When Ta3NbCo8Ga4 in #221 is calculated with MACE-MPA-0 (machine-learned potential), the isotropic shear modulus μ (Hill approximation) is 57.66 GPa, the VRH Young's modulus is 159.5 GPa, the maximum zone-centre vibrational frequency of the computational cell is 249.9 cm-1, the mixing enthalpy with respect to Fm-3m TaCo2Ga and Fm-3m NbCo2Ga is -0.740 meV atom⁻¹ and the isotropic Poisson ratio (VRH) is 0.383.
We ran r2SCAN on a neutral gallium monovacancy (V_Ga) in MgRhGa in #157 (27-site supercell, all Δμ = 0 relative to the elemental phases) and found that its defect formation enthalpy ΔHf is 1.83 eV.
When a phosphorus-for-arsenic substitution (P_As) (site 2 of 3) in La2RuNi3As4 in #21 (1 out of 12) is calculated with PBEsol, the average DOS within approximately ±0.4 eV of the Fermi level is 0.553 states/eV per atom.
We ran PBEsol on YCu4Ga8 in #12 and found that its average DOS within approximately ±0.4 eV of the Fermi level is 0.287 states/eV per atom.
We ran HSE06 on a manganese-for-chromium substitution (Mn_Cr) in a sheet of CrI3 (1 out of 8) and found that its electron affinity (EA) is 5.99 eV.
We ran PBEsol on the (010) surface of In2O3 in Pbcn (5.5 Å film) and found that its theoretical bandgap is 0.68 eV. As measured, bulk In2O3 (Ia-3) has a band gap of 2.8 eV (indirect).
We ran vdW-DF-C09 on the (010) Fe2HfSi2 surface in #57 (film thickness 13.9 Å) and found that its average DOS within approximately ±0.2 eV of the Fermi level is 0.606 states/eV per atom, its spin polarisation of the electronic states near the Fermi level is -2.91 % and its max. atomic spin moment ms is 1.279 Bohr magnetons.
When a freestanding sheet of Pb3CdSSe3 is calculated with HSE06 (remark: doubtful), the electron affinity (EA) is 3.18 eV.
When a neutral platinum monovacancy (V_Pt) (next to 2 Ag, 8 Pt and 2 Zr) in ZrPt6Ag in #123 (32-atom supercell) is calculated with HSE06, the average DOS within approximately ±0.4 eV of the Fermi level is 0.588 states/eV per atom.
We ran HSE06 on the (100) La5CoAu2 surface in #55 (film thickness 9.0 Å) (remark: doubtful: it includes the strain energy of another functional's geometry) and found that its surface formation energy is 0.64 J m-2.
We ran HSE06 on the (11-20) TaRuGe surface in #187 (film thickness 8.5 Å) and found that its theoretical bandgap is 0.00 eV.
We ran r2SCAN on a neutral scandium monovacancy (V_Sc) (site 1 of 2) in Sc6O5 in #12 (33-atom supercell) and found that its average DOS within approximately ±0.4 eV of the Fermi level is 0.452 states/eV per atom.
We ran r2SCAN on SrAu2Zn2 in #67 and found that its average DOS within approximately ±0.4 eV of the Fermi level is 0.403 states/eV per atom.
When the (110) TiMnFeCo surface in #216 (film thickness 6.1 Å) is calculated with SevenNet-0 (machine-learned potential), the surface formation energy is 1.62 J m-2.
When La2Rh3Zn in #194 is calculated with PBEsol, the lowest Γ-point phonon frequency excluding acoustic modes (imaginary reported as negative) is 41.78 cm-1.
We ran PBEsol on the (110) Ca2Ru3O8 surface in #12 (film thickness 14.9 Å) (remark: doubtful) and found that its WF is 4.40 eV.
When the (100) Ni3Al2 surface in #43 (film thickness 6.3 Å) is calculated with MACE-MPA-0 (machine-learned potential) (remark: doubtful: the cells may differ in a second way, such as a distortion that only some of them made, so their differences needn't come from the stated change), the surface formation energy is 1.89 J m-2.
We ran PBEsol on the (101) La5Ag4Cu surface in #123 (film thickness 7.2 Å) and found that its average DOS within approximately ±0.2 eV of the Fermi level is 1.306 states/eV per atom.
When the (111) Cu3Si surface in #221 (film thickness 8.3 Å) is calculated with PET-MAD-S 1.6 (machine-learned potential), the surface formation energy is 1.17 J m-2.
We ran PBEsol on Ba2Ag3Se2S2 in #139 and found that its formation energy per atom is -0.96 eV atom⁻¹.
We ran r2SCAN on the (10-10) surface of LiTiTe2 in P-3m1 (10.1 Å film) and found that its WF is 4.69 eV.
We ran SG4 on the (001) surface of LaSc2Ga4 in Immm (8.8 Å film) and found that its average DOS within approximately ±0.2 eV of the Fermi level is 0.551 states/eV per atom.
We ran PET-OMAD-S (machine-learned potential) on the (100) Ta2PtPd4 surface in #12 (film thickness 4.4 Å) and found that its surface formation energy is 2.27 J m-2.
We ran r2SCAN+SOC on the (0001) Pt2AgTe3 surface in #164 (film thickness 5.2 Å) (remark: doubtful: it includes the strain energy of another functional's geometry) and found that its surface formation energy is 0.19 J m-2.